First-principles data

With HISS, we obtain for Ta2HfSnSe8 (C2/m, #12) (remark: doubtful: it includes the strain energy of another functional's geometry) a ΔE_mix vs. P2/m TaSnSe4 and P2/m TaHfSe4 of 5.100 meV/atom. Calculations on Ba2RuZnO6 (Fm-3m) (-2% uniaxial strain along [111]) with r²SCAN (remark: not the ground state; without LO-TO splitting) yield a top zone-centre optical mode of 723 cm-1.